Calculated properties

When Nb₅P₆ (P6₃/mcm) is calculated with DFT (PBE), the volume is 17 Å^3/atom.
We ran EAM (force field) on FePtNi₂ (Pmma) (uniaxially strained by +2.4% along [100]) and found that its volume is 12 Å^3/atom.
When rutile VO2 (P42/mnm) is calculated with revPBE, the near-Fermi-level density of states (DOS, window half-width ≈ 0.2 eV) is 0.505 states/eV per atom, the electron spin polarization in an energy window around E_F is 98.21 % and the highest spin moment of any atom is 1.057 μB.
We ran DFT (PBEsol) on ScBN₂ (P4/mmm) and found that its volume is 9 Å^3/atom.